formula, space group, case, method, remark, result
Ir3Si, "I4/mcm, #140", -, r²SCAN, -, mean atomic volume 13.7 Å^3/atom
Fe3Pt2, "I4/mmm, #139", (101) slab, r²SCAN, -, electron work function 4.29 eV
Mg2FeAlTi2(PO4)6, "R3, #146", -, r²SCAN+U, the magnetic order is undecided, largest atom-resolved magnetic moment 4.02 μB; saturation magnetisation μ_0M_s 0.14 T; FM stabilisation energy against the most favourable competing order 0.0 meV per magnetic atom
Ga7BN8, "Cm, #8", -, HSE06, -, calculated band gap with SOC 3.41 eV; density ρ 5.99 g/cm³; decomposition energy ΔEd (compound minus competing phases) 141 meV atom⁻¹
Fe4Pt, "I4/m, #87", (310) slab, r²SCAN, "on (310), next to Fe", r2SCAN E_act for surface dissociation of N2 (gas-phase initial state) 0.48 eV; energy barrier for N2 dissociation from the molecularly adsorbed state (r²SCAN) 1.38 eV; ETS for N2 dissociation in r2SCAN 0.476 eV; final-state energy for N2 dissociation onto adjacent sites (r2SCAN) -1.50 eV
Y2SiS, "I4_1/amd, #141", neutral sulfur vacancy, r²SCAN, -, change in net magnetic moment per vacancy 0.00 μB
ZrNbB2, "Amm2, #38", (001) slab, the study of adsorption in BEEF-vdW (on RPBE's structures), -, Bayesian error estimate σ for the adsorption energy of hydrogen (BEEF-vdW) 0.10 eV; σ(E_ads) of OH from the BEEF-vdW ensemble 0.22 eV; BEEF-vdW ensemble uncertainty in the adsorption energy difference between H and OH 0.14 eV
Mg4CdTe5, "P3m1, #156", -, r²SCAN+rVV10, -, density ρ 4.18 g/cm³; decomposition energy ΔEd (compound minus competing phases) 1 meV atom⁻¹; cohesive energy Ec 3.04 eV/atom